First-principles data

We ran harmonic transition-state theory on optB88-vdW//rev-vdW-DF2 on the reaction MoOCl3* → MoCl3* + O* on Mo(110) precovered with 10.7 H per nm² (1.12 nm² cell) (remark: the same calculation in rev-vdW-DF2 missed its lab check on clean surfaces' barriers; may be too fast, as any rise to the separated fragments isn't counted) and found that its log10 of the reaction probability per collision from the gas (300 °C, if the layer doesn't block it) is 0.0. We ran harmonic transition-state theory on rev-vdW-DF2 on the transfer of one oxygen atom from HCOOH* to the surface, leaving CHOH*, on Ru(10-15) initially covered with 1.8 EtCp groups/nm² (1.69 nm² of surface per periodic cell) (remark: this method missed its lab check on clean surfaces' barriers; any barrier to entering the layer is left out) and found that its log10 of the reaction probability per collision from the gas (300 °C, if the layer doesn't block it) is -0.2.